First-principles data

Q: What does r2SCAN+rVV10 give for a Mo atom (in F5Mo; bonded to 5 F, and to 2 O of the surface) of the adsorbed product of the step O-H* + MoF6 → O-MoF5* + HF on hydroxylated monoclinic HfO2 (-111) facet with 2.3 terminal OH and 2.3 μ-OH groups per nm² (0.76 nm⁻² coverage) (remark: the product may have lower forms)?
A: The smallest bond length d(Mo–F) is 1.84 angstrom, the longest Mo–F bond length is 2.16 angstrom, the minimum adsorbate–substrate bond length d(Mo–O) is 1.67 angstrom, the distance from Mo to the farthest surface O atom bonded to it is 2.03 angstrom and the height h above the top non-H atom of the adsorbate-free slab is 0.9 angstrom.